With DFT-PBEsol, we obtain for CrTiAg2S4 (P2/m) (constrained to the Na2TiCrS4 lattice) a density of electronic states g(E) within roughly 0.2 eV on either side of the Fermi level of 0.460 states/eV per atom, a spin polarization near the Fermi level of -40.55 % and a maximum site-projected spin moment of 2.704 μB.
With DFT-HSE06, we obtain for YAgMgCa (F-43m) a density of electronic states g(E) within roughly 0.2 eV on either side of the Fermi level of 0.631 states/eV per atom and a mean carrier speed at the Fermi energy of 5.575 10⁵ m/s.